{"compound": "Hf3Ge2", "space_group": "P4/mbm", "system": "Cr incorporated on the Ge sublattice, 1 in 12", "method": "r2SCAN", "density of states within about 0.4 eV of the Fermi energy [states/eV per atom]": 0.614}
{"compound": "SrTa2O6", "space_group": "Pnma", "system": "Ru incorporated on the Ta sublattice, 1 in 8", "method": "r2SCAN+D3(BJ)-ATM", "total spin magnetic moment of the cell [μ_B]": 3, "maximum atom-resolved spin moment [μ_B]": 1.706}
{"compound": "Cu2ZnZrSe4", "space_group": "I-42m", "method": "SG4", "volume per atom [Å³/atom]": 22}
{"compound": "In3NAsSb", "space_group": "Imm2", "method": "r2SCAN+SOC", "density of states within about 0.4 eV of the Fermi energy [states/eV per atom]": 0.167}
{"compound": "CsHg2InSe4", "space_group": "I222", "system": "(010) surface, 12.6 Å film", "method": "r2SCAN", "VBM depth below vacuum [eV]": 5.9}
{"compound": "Hg3CdSe2Te2", "space_group": "Cm", "method": "r2SCAN", "theoretical Eg [eV]": 0.0}
{"compound": "Hf5Ga2C3", "space_group": "C2/m", "system": "neutral C vacancy (site 1 of 2), 30-atom cell", "method": "HSE06", "density of states within about 0.4 eV of the Fermi energy [states/eV per atom]": 0.264}
{"compound": "V3Mo2Ru", "space_group": "Cmmm", "system": "(010) surface, 6.4 Å film", "method": "r2SCAN", "E_vac − EF [eV]": 4.7}
{"compound": "Y2Sc2BBr5", "space_group": "C2/m", "system": "neutral Y-on-Sc antisite defect, 30-atom cell", "method": "r2SCAN", "density of states within about 0.4 eV of the Fermi energy [states/eV per atom]": 0.379}
{"compound": "Cd2Hg2Zn3Te7", "space_group": "Cm", "system": "neutral Cd-on-Hg antisite defect (site 2 of 2), 42-atom cell, from the pure elements", "method": "PBEsol", "formation energy [eV]": -0.5}
{"compound": "PdNi5", "space_group": "P-62m", "method": "SevenNet-0 (machine-learned potential)", "lowest q = 0 optical phonon frequency ν_opt (minus sign if imaginary) [1/cm]": 118.5}
{"compound": "TiAu4", "space_group": "I4/m", "system": "(100) surface, 9.7 Å film", "method": "r2SCAN", "avg. NN distance rNN [Å]": 2.753, "distance between the top and bottom atomic planes of the slab [Å]": 8.897, "shortest interatomic contact [Å]": 2.704}